First-principles data

Calculations on Mg2Zn3S2Te3 in No. 160 (-3% uniaxial strain along [1-100]) with DFT-PBEsol yield a conduction-band effective mass of 0.17 mₑ.